We ran PBEsol on Al<sub>2</sub>TiLa<sub>5</sub>C<sub>2</sub> (#139) (remark: doubtful: the cell and its end members may not have kept one structure) and found that its ΔH<sub>mix</sub> relative to Ti<sub>3</sub>AlC (Pm-3m) and La<sub>3</sub>AlC (Pm-3m) is 81.25 meV per atom.